Calculated properties

With PBE+U, we obtain for Pb substituting for Cr in CuCrO2 (C2/m) (1 in 8) a net μ_spin per cell of 2 Bohr magnetons and a largest on-site spin moment of 2.814 Bohr magnetons.
With SevenNet-l3i5 (machine-learned potential), we obtain for SnGeO4 (Cmmm) a volume per atom of 11.2 A^3/atom.
Calculations on a thin film exposing the (100) face of Li2AgCd (approx. thickness: 11 Å, orientation: {110} (parent cubic basis), substitution: Au for outermost Ag) with DFT-PBEsol yield a mean nearest-neighbour distance of 2.720 Å, a z_max − z_min of the atomic positions of 9.299 Å and a shortest interatomic distance between a substituted site and the remainder of the film of 2.614 Å.
Calculations on V_Sc× (site 1 of 2) in Sc2InN3 (P-3m1, no. 164) (36 atoms/cell) with DFT-PBE (remark: doubtful: the moment doesn't fit the electron count, so bands are partly filled on this k-mesh) yield a net μ_spin per cell of 1.691 Bohr magnetons and a largest on-site spin moment of 0.237 Bohr magnetons.
Calculations on V_O× (5-fold site) in Ba2LaCu3O6 (P4/mmm, no. 123) (24 atoms/cell) with DFT-PBEsol (remark: doubtful) yield a density of states within about 0.4 eV of the Fermi energy of 0.245 states/eV per atom.
Calculations on Si_Sb in cubic lithium zinc antimonide (1 out of 8) with DFT-PBEsol (remark: doubtful) yield a net μ_spin per cell of 0.220 Bohr magnetons and a largest on-site spin moment of 0.011 Bohr magnetons.
Calculations on δ-MoN (P63mc) with DFT-PBE yield a density of states within about 0.4 eV of the Fermi energy of 0.398 states/eV per atom.
With DFT-PBE, we obtain for LuY2Ni3Sb3 (P3m1, no. 156) a min. optical phonon freq. at Γ (imag. as negative) of 75.82 cm⁻¹.